Simulation summary

O vacancy near the interface of HfO2/SiO2 on Si(001) (model 2), interface 3 (2nd SiO₂/HfO₂) + 1.1 Å into a-HfO₂, site bonded to 2 Hf plus 1 Si by HISS (remark: one site in one model; shallow levels aren't counted; includes a wider rearrangement of the stack; a lower structure may be missing) → stable defect charge at EF − EV = 0, with EV that of Si 2 e, stable charge state with the Fermi level at the conduction band minimum of Si 0.00 e
P on Si's site near the interface of SiO2 on Si(001) (model 3), 7.7 angstroms inside the silicon from interface 1 by HISS (remark: one site in one model; shallow levels aren't counted) → stable defect charge at EF − EV = 0, with EV that of Si 1 e, stable charge state with the Fermi level at the conduction band minimum of Si 0.00 e
a Si vacancy near the interface of Si2N2O on Si(001), 3.5 Å into the Si from interface 1, at a site bonded to 4 Si by HISS (remark: one site in one model; shallow levels aren't counted; a nearby site is lower; a lower state of another sort isn't counted; a broken-symmetry spin state) → stable defect charge at EF − EV = 0, with EV that of Si 1 e, stable charge state with the Fermi level at the conduction band minimum of Si -1 e